second intermediate in the aqueous oxidation of the Si-P bond of Si(OH)3-PH2 (a cluster model of phosphorus-doped silicon) by peracetic acid, 3 further explicit waters, etchant at 1 mol/L, multistep oxidation; at this point: adduct after the oxidant has split
functional: B3LYP-D4/C-PCM
Si–P distance to the leaving group: 2.299 Å